Computed values

DFT-r2SCAN gives Ta2MnCo5B2 (#127) a stabilisation energy of spiral magnetic order with respect to the lowest-energy collinear order of 0.0 meV per magnetic atom, a turn angle per unit length of the magnetic spiral of 0 ° per nm and a deviation from collinearity of the nearest mutually rotated spins in the spin spiral of 0.00 °.
r2SCAN+U gives LuCuMn2O4 (#164) a stabilisation energy of spiral magnetic order with respect to the lowest-energy collinear order of 7.5 meV per magnetic atom, a turn angle per unit length of the magnetic spiral of 723 ° per nm, a spin-spiral wavelength λ of 5 angstrom and a deviation from collinearity of the nearest mutually rotated spins in the spin spiral of 60 °.
r2SCAN+U predicts that LiMg8Mn2ScV3O15 (#8) has a stabilisation energy of spiral magnetic order with respect to the lowest-energy collinear order of 3.9 meV per magnetic atom and a deviation from collinearity of the nearest mutually rotated spins in the spin spiral of 39 °.
r2SCAN+U predicts that CdMn3Ti2O8 (#44) has a stabilisation energy of spiral magnetic order with respect to the lowest-energy collinear order of 1.4 meV per magnetic atom, a turn angle per unit length of the magnetic spiral of 402 ° per nm, a spin-spiral wavelength λ of 9 angstrom and a deviation from collinearity of the nearest mutually rotated spins in the spin spiral of 90 °.
DFT-r2SCAN predicts that Ba3IrO6 (#148) has a stabilisation energy of spiral magnetic order with respect to the lowest-energy collinear order of 2.7 meV per magnetic atom, a turn angle per unit length of the magnetic spiral of 213 ° per nm, a spin-spiral wavelength λ of 17 angstrom and a deviation from collinearity of the nearest mutually rotated spins in the spin spiral of 63 °.
r2SCAN+U predicts that ZnNiFeScO5 (#156) has a stabilisation energy of spiral magnetic order with respect to the lowest-energy collinear order of 8.0 meV per magnetic atom, a turn angle per unit length of the magnetic spiral of 761 ° per nm, a spin-spiral wavelength λ of 5 angstrom and a deviation from collinearity of the nearest mutually rotated spins in the spin spiral of 60 °.
DFT-r2SCAN predicts that K2MnH4 (#62) has a stabilisation energy of spiral magnetic order with respect to the lowest-energy collinear order of 0.0 meV per magnetic atom, a turn angle per unit length of the magnetic spiral of 0 ° per nm, a deviation from collinearity of the nearest mutually rotated spins in the spin spiral of 0.00 ° and a share of the cost of twisting the spins removed by exchange frustration of 35 %.
r2SCAN+U gives CuFeO2 (P3m1) a stabilisation energy of spiral magnetic order with respect to the lowest-energy collinear order of 10.1 meV per magnetic atom, a turn angle per unit length of the magnetic spiral of 743 ° per nm, a spin-spiral wavelength λ of 5 angstrom and a deviation from collinearity of the nearest mutually rotated spins in the spin spiral of 60 °.
DFT-r2SCAN predicts that CuZn2FeO4 (P-3m1) has a stabilisation energy of spiral magnetic order with respect to the lowest-energy collinear order of 2.1 meV per magnetic atom, a turn angle per unit length of the magnetic spiral of 765 ° per nm, a spin-spiral wavelength λ of 5 angstrom and a deviation from collinearity of the nearest mutually rotated spins in the spin spiral of 60 °.
r2SCAN+U gives VO2(M1) a stabilisation energy of spiral magnetic order with respect to the lowest-energy collinear order of 0.0 meV per magnetic atom, a share of the cost of twisting the spins removed by exchange frustration of 10 %, a deviation from collinearity of the nearest mutually rotated spins in the spin spiral of 0.00 ° and a turn angle per unit length of the magnetic spiral of 0 ° per nm.
DFT-r2SCAN gives Na4Mn2Sc3RhO10 (#156) a stabilisation energy of spiral magnetic order with respect to the lowest-energy collinear order of 5.3 meV per magnetic atom and a deviation from collinearity of the nearest mutually rotated spins in the spin spiral of 70 °.
r2SCAN+U gives Cu2MgO3 (Pmmn) a stabilisation energy of spiral magnetic order with respect to the lowest-energy collinear order of 0.0 meV per magnetic atom, a turn angle per unit length of the magnetic spiral of 0 ° per nm, a deviation from collinearity of the nearest mutually rotated spins in the spin spiral of 0.00 ° and a share of the cost of twisting the spins removed by exchange frustration of 0.00 %.
r2SCAN+U predicts that alpha-NiMoO4 has a stabilisation energy of spiral magnetic order with respect to the lowest-energy collinear order of 0.0 meV per magnetic atom, a deviation from collinearity of the nearest mutually rotated spins in the spin spiral of 0.00 ° and a turn angle per unit length of the magnetic spiral of 0 ° per nm.
r2SCAN+U predicts that CuFeRh2O5 (#160) has a stabilisation energy of spiral magnetic order with respect to the lowest-energy collinear order of 19.1 meV per magnetic atom, a spin-spiral wavelength λ of 10 angstrom, a deviation from collinearity of the nearest mutually rotated spins in the spin spiral of 60 ° and a turn angle per unit length of the magnetic spiral of 377 ° per nm.
DFT-r2SCAN gives Gd3In5O12 (#157) a stabilisation energy of spiral magnetic order with respect to the lowest-energy collinear order of 0.0 meV per magnetic atom, a turn angle per unit length of the magnetic spiral of 0 ° per nm and a deviation from collinearity of the nearest mutually rotated spins in the spin spiral of 0.00 °.
DFT-r2SCAN predicts that orthorhombic MnAl6 has a stabilisation energy of spiral magnetic order with respect to the lowest-energy collinear order of 0.0 meV per magnetic atom, a share of the cost of twisting the spins removed by exchange frustration of 20 %, a deviation from collinearity of the nearest mutually rotated spins in the spin spiral of 0.00 ° and a turn angle per unit length of the magnetic spiral of 0 ° per nm.
DFT-r2SCAN gives Ba4TiIr2O12 (P63mc) a stabilisation energy of spiral magnetic order with respect to the lowest-energy collinear order of 0.5 meV per magnetic atom, a spin-spiral wavelength λ of 9 angstrom, a deviation from collinearity of the nearest mutually rotated spins in the spin spiral of 60 ° and a turn angle per unit length of the magnetic spiral of 415 ° per nm.
DFT-r2SCAN gives MnCoB2 (#51) a stabilisation energy of spiral magnetic order with respect to the lowest-energy collinear order of 0.0 meV per magnetic atom, a turn angle per unit length of the magnetic spiral of 0 ° per nm, a deviation from collinearity of the nearest mutually rotated spins in the spin spiral of 0.00 ° and a share of the cost of twisting the spins removed by exchange frustration of 20 %.
DFT-r2SCAN predicts that Mn4Ni (#87) has a stabilisation energy of spiral magnetic order with respect to the lowest-energy collinear order of 0.0 meV per magnetic atom, a turn angle per unit length of the magnetic spiral of 0 ° per nm and a deviation from collinearity of the nearest mutually rotated spins in the spin spiral of 0.00 °.
DFT-r2SCAN gives YMn4Al8 (#139) a stabilisation energy of spiral magnetic order with respect to the lowest-energy collinear order of 0.0 meV per magnetic atom, a turn angle per unit length of the magnetic spiral of 0 ° per nm and a deviation from collinearity of the nearest mutually rotated spins in the spin spiral of 0.00 °.
DFT-r2SCAN gives Ca5CdNiSe7 (R3m) a stabilisation energy of spiral magnetic order with respect to the lowest-energy collinear order of 1.5 meV per magnetic atom, a turn angle per unit length of the magnetic spiral of 238 ° per nm, a spin-spiral wavelength λ of 15 angstrom and a deviation from collinearity of the nearest mutually rotated spins in the spin spiral of 83 °.
r2SCAN+U predicts that ZnCoO2 (#156) has a stabilisation energy of spiral magnetic order with respect to the lowest-energy collinear order of 3.3 meV per magnetic atom, a turn angle per unit length of the magnetic spiral of 816 ° per nm, a spin-spiral wavelength λ of 4 angstrom and a deviation from collinearity of the nearest mutually rotated spins in the spin spiral of 60 °.
DFT-r2SCAN gives ScCo3B2 (P6/mmm) a stabilisation energy of spiral magnetic order with respect to the lowest-energy collinear order of 0.0 meV per magnetic atom, a turn angle per unit length of the magnetic spiral of 0 ° per nm and a deviation from collinearity of the nearest mutually rotated spins in the spin spiral of 0.00 °.
DFT-r2SCAN gives YFe3Si2 (#194) a stabilisation energy of spiral magnetic order with respect to the lowest-energy collinear order of 0.0 meV per magnetic atom, a turn angle per unit length of the magnetic spiral of 0 ° per nm and a deviation from collinearity of the nearest mutually rotated spins in the spin spiral of 0.00 °.